{"compound": "amorphous mixed oxide of indium, gallium and zinc in the atomic proportions 3:1:1", "system": "Ga atom (neighbours O at 1.87, 1.87, 1.93, 1.93 and 2.09 Å; nearest metal Zn at 2.92 Å), quenched structure 7, no defects", "method": "r2SCAN ΔSCF", "remark": "not checked against measurements; a learned potential made the glass", "core-level Ga 2p binding-energy shift (relative to its element's mean in the defect-free film) [eV]": -0.28}
{"compound": "amorphous Ga2O3", "system": "Ga atom (neighbours O at 1.95, 2.00, 2.09, 2.32 and 2.34 Å; H at 1.55 Å; nearest metal Ga at 3.07 Å; 1.55 Å from the defect) at interstitial H (charge -1; as H on metal; nearest metals Ga at 1.6 Å, Ga at 2.8 Å, Ga at 2.9 Å, Ga at 3.0 Å and Ga at 3.2 Å)", "method": "r2SCAN ΔSCF", "remark": "not checked against measurements; a learned potential made the glass; usually not the lowest form at this charge; without the cell's charged background, about 0.2 eV higher per unit of positive charge", "core-level Ga 2p binding-energy shift (relative to its element's mean in the defect-free film) [eV]": -0.11}
{"compound": "amorphous ternary oxide containing gallium and zinc in a mole ratio of 2 to 1", "system": "Ga atom (neighbours O at 1.83, 1.85 and 1.95 Å; H at 1.52 Å; nearest metal Ga at 2.72 Å; 1.52 Å from the defect) at an O vacancy holding one H (charge -1; as H on metal; the missing O was bonded to 3 Ga; nearest metals Ga at 1.6 Å, Ga at 1.7 Å, Ga at 2.2 Å, Zn at 3.3 Å and Ga at 3.5 Å)", "method": "r2SCAN ΔSCF", "remark": "not checked against measurements; a learned potential made the glass; metals trap two of the electrons; without the cell's charged background, about 0.2 eV higher per unit of positive charge", "core-level Ga 2p binding-energy shift (relative to its element's mean in the defect-free film) [eV]": -0.49}
{"compound": "amorphous ternary oxide containing indium and gallium in a mole ratio of 2 to 1", "system": "Ga atom (neighbours O at 1.80, 1.84, 1.87 and 1.94 Å; nearest metal Ga at 2.80 Å; 3.7 Å from the defect) at interstitial H (charge +1; as a hydroxyl; nearest metals Ga at 2.5 Å, In at 2.7 Å, In at 2.8 Å, Ga at 3.1 Å and In at 3.1 Å)", "method": "HSE06 ΔSCF on r2SCAN geometries", "remark": "not checked against measurements; a learned potential made the glass; includes a lasting rearrangement of the glass; without the cell's charged background, about 0.2 eV higher per unit of positive charge", "core-level Ga 2p binding-energy shift (relative to its element's mean in the defect-free film) [eV]": 0.05}
{"compound": "amorphous ternary oxide containing gallium and zinc in a mole ratio of 1 to 1", "system": "Ga atom (with a share of the trapped electrons; neighbours O at 1.83, 1.99 and 1.99 Å; nearest metal Zn at 2.52 Å; 3.05 Å from the defect) at interstitial H (charge -1; as a hydroxyl; nearest metals Zn at 2.3 Å, Zn at 2.5 Å, Zn at 2.6 Å, Zn at 2.6 Å and Ga at 2.8 Å)", "method": "r2SCAN ΔSCF", "remark": "not checked against measurements; a learned potential made the glass; metals trap two of the electrons; without the cell's charged background, about 0.2 eV higher per unit of positive charge", "core-level Ga 2p binding-energy shift (relative to its element's mean in the defect-free film) [eV]": -0.62}
{"compound": "amorphous ternary oxide containing gallium and zinc in a mole ratio of 5 to 1", "system": "Ga atom (with a share of the trapped electrons; neighbours O at 1.92, 1.98 and 2.09 Å; nearest metal Zn at 2.47 Å; 3.84 Å from the defect) at interstitial H (charge -1; as a hydroxyl; nearest metals Ga at 2.5 Å, Zn at 2.6 Å, Ga at 2.7 Å, Zn at 2.8 Å and Ga at 3.0 Å)", "method": "r2SCAN ΔSCF", "remark": "not checked against measurements; a learned potential made the glass; metals trap two of the electrons; without the cell's charged background, about 0.2 eV higher per unit of positive charge", "core-level Ga 2p binding-energy shift (relative to its element's mean in the defect-free film) [eV]": -0.56}
{"compound": "zinc-blende gallium monoarsenide", "space_group": "F4̄3m, #216", "system": "gallium-tellurium pair (Ga_As–Te_As), charge -1, atom: Ga with 4 Ga at 2.35 to 2.36 Å, part of the defect", "method": "r2SCAN ΔSCF", "remark": "such values missed their lab check, which had only other elements; one k-point can split like atoms by about 0.3 eV", "core-level Ga 2p binding-energy shift (relative to the perfect crystal) [eV]": -1.99, "initial-state part of the Ga 2p shift (relative to the perfect crystal) [eV]": -1.60, "final-state (screening) part of the Ga 2p shift (relative to the perfect crystal) [eV]": -0.39}
{"compound": "amorphous mixed oxide of indium, gallium and zinc in the atomic proportions 1:4:1", "system": "Ga atom (with a share of the trapped electrons; neighbours O at 1.90, 1.95 and 1.97 Å; nearest metal Ga at 2.46 Å; 1.67 Å from the defect) at an O vacancy (charge 0; the missing O was bonded to 3 Ga; nearest metals Ga at 1.4 Å, Ga at 1.7 Å, Ga at 2.0 Å, Ga at 3.3 Å and Ga at 3.7 Å)", "method": "LAK ΔSCF on r2SCAN geometries", "remark": "not checked against measurements; a learned potential made the glass; includes a lasting rearrangement of the glass", "core-level Ga 2p binding-energy shift (relative to its element's mean in the defect-free film) [eV]": 0.16}
{"compound": "SiO₂/GaN stack with interfaces on the polar GaN faces", "system": "Ga atom (bonded to 2 N at 2.18 to 2.21 Å with an angle of 94°; 2.6 Å from the defect's centre; 0.2 Å into the GaN from the interface at the Ga face (0001) of GaN) at an N vacancy with added O (charge -1; 1.4 Å into the GaN from the interface at the Ga face (0001) of GaN) in a stack", "method": "PBEsol ΔSCF on HSE06 geometries", "remark": "atoms' shifts narrowly missed their lab check; one small model of the interface", "core-level Ga 2p binding-energy shift (relative to the mean line inside the GaN without the defect) [eV]": -1.12, "initial-state part of the Ga 2p shift (relative to the mean line inside the GaN without the defect) [eV]": -1.30, "final-state (screening) part of the Ga 2p shift (relative to the mean line inside the GaN without the defect) [eV]": 0.18}
{"compound": "wurtzite GaN", "space_group": "P63mc", "system": "K on Ga's site, charge -2, atom: Ga with 4 N at 1.86 to 1.98 Å, 3.2 Å from the defect", "method": "HSE06 ΔSCF on r2SCAN geometries", "remark": "such values missed their lab check, which had only other elements", "core-level Ga 2p binding-energy shift (relative to the perfect crystal) [eV]": -0.98}
{"compound": "amorphous ternary oxide containing indium and gallium in a mole ratio of 1 to 5", "system": "Ga atom (neighbours O at 1.81, 1.83, 1.88 and 2.07 Å; nearest metal Ga at 2.84 Å; 2.88 Å from the defect) at an O vacancy (charge +2; the missing O was bonded to 1 In and 2 Ga; nearest metals In at 2.3 Å, Ga at 2.5 Å, Ga at 2.9 Å, Ga at 3.1 Å and Ga at 3.3 Å)", "method": "r2SCAN ΔSCF", "remark": "not checked against measurements; a learned potential made the glass; includes a lasting rearrangement of the glass; without the cell's charged background, about 0.2 eV higher per unit of positive charge", "core-level Ga 2p binding-energy shift (relative to its element's mean in the defect-free film) [eV]": 0.89}
{"compound": "amorphous InGaZnO4 of low density (5.24 g/cm³)", "system": "Ga atom (with a share of the trapped electrons; neighbours O at 1.88, 1.90 and 1.91 Å; nearest metal Ga at 2.56 Å; 1.63 Å from the defect) at an O vacancy with one H 2.8 Å away (charge -1; as H on metal; the missing O was bonded to 2 Ga and 2 Zn; the metals nearest to the vacant site are Ga at 1.5 Å, Ga at 1.6 Å, Zn at 2.5 Å, Zn at 2.8 Å and Ga at 3.6 Å)", "method": "r2SCAN ΔSCF", "remark": "not checked against measurements; a learned potential made the glass; metals trap two of the electrons, and in HSE06 such forms are almost never as stable as charge +1; without the cell's charged background, about 0.2 eV higher per unit of positive charge", "core-level Ga 2p binding-energy shift (relative to its element's mean in the defect-free film) [eV]": -0.36}
{"compound": "Al2O3 on Ga-terminated GaAs(001)", "system": "Ga atom (bonded to 1 O at 1.85 Å and 2 As at 2.35 to 2.40 Å; 0.0 Å from the defect's centre; 1.1 Å into the GaAs from the interface) at a Ga dangling bond (backed by two As and one O) (charge +1; 1.1 Å into the GaAs from the interface) in a stack", "method": "PBEsol ΔSCF on HSE06 geometries", "remark": "atoms' shifts narrowly missed their lab check; one small model of the interface", "core-level Ga 2p binding-energy shift (relative to the mean line inside the GaAs without the defect) [eV]": 0.75, "initial-state part of the Ga 2p shift (relative to the mean line inside the GaAs without the defect) [eV]": 0.49, "final-state (screening) part of the Ga 2p shift (relative to the mean line inside the GaAs without the defect) [eV]": 0.26}
{"compound": "amorphous In-Ga-Zn oxide (In:Ga:Zn = 1:1:2)", "system": "Ga atom (with a share of the trapped electrons; neighbours O at 1.89, 1.90 and 1.91 Å; nearest metal In at 2.66 Å; 1.63 Å from the defect) at an O vacancy holding one H (charge -1; as H on metal; the missing O was bonded to 1 In, 1 Ga and 2 Zn; nearest metals In at 1.6 Å, Ga at 1.6 Å, Zn at 2.5 Å, Ga at 2.9 Å and Zn at 2.9 Å)", "method": "LAK ΔSCF on r2SCAN geometries", "remark": "not checked against measurements; a learned potential made the glass; metals trap two of the electrons, and in HSE06 such forms are almost never as stable as charge +1; without the cell's charged background, about 0.2 eV higher per unit of positive charge", "core-level Ga 2p binding-energy shift (relative to its element's mean in the defect-free film) [eV]": -0.62}
{"compound": "all-amorphous Al₂O₃-on-In₃GaZn₂O₈ stack", "system": "Ga atom (bonded to 1 N at 1.91 Å and 4 O at 1.93 to 2.11 Å; bonded to the added N; 0.9 Å into the amorphous In3GaZn2O8 from the interface) at an O vacancy with added N (charge -1; 0.1 Å into the amorphous In3GaZn2O8 from the interface) in a stack", "method": "HSE06 ΔSCF", "remark": "atoms' shifts narrowly missed their lab check; one small model of the interface", "core-level Ga 2p binding-energy shift (relative to the mean line inside the amorphous In3GaZn2O8 without the defect) [eV]": -0.18}
{"compound": "zinc-blende gallium monophosphide", "system": "silicon-vacancy pair (Si_Ga–V_P), charge 0, atom: Ga with 3 P at 2.40 to 2.55 Å and 1 Ga at 2.77 Å, 1.9 Å from the defect", "method": "PBEsol ΔSCF on r2SCAN geometries", "remark": "such values missed their lab check, which had only other elements; one k-point can split like atoms by about 0.3 eV", "core-level Ga 2p binding-energy shift (relative to the perfect crystal) [eV]": -0.30}